Computed values

- monoclinic ZrPtS<sub>4</sub> [P2/m], +2% uniaxial strain along [001]: PBE+D3(BJ) (remark: without LO-TO splitting) highest Γ-point phonon frequency 336 cm-1
- rhombohedral ScSbSe<sub>3</sub> [R3m]: DFT-LDA elastic stiffness coefficient c<sub>13</sub> 21.17 GPa, elastic stiffness coefficient c<sub>33</sub> 62.28 GPa, elastic stiffness coefficient c<sub>44</sub> 23.37 GPa, Hill-averaged Poisson ratio 0.241
- rhombohedral ScTiBiAlO<sub>6</sub> [R3]: GGA-PBEsol cell volume per atom 11 Å3/atom
- tetragonal KBiPb<sub>2</sub>O<sub>6</sub> [I-42m]: r2SCAN meta-GGA conduction-band effective mass 2.66 m0